DFT results

Within r²SCAN, an N vacancy near the interface of SiO2 deposited on the polar faces of GaN (depth 3.9 Å in the GaN, Ga-polar (0001) face against SiO2, interface 1) (remark: one site in one model; the same calculation in HSE06 missed its lab check) is found to have a transition level above valence band of GaN (+1/0) of 2.24 eV.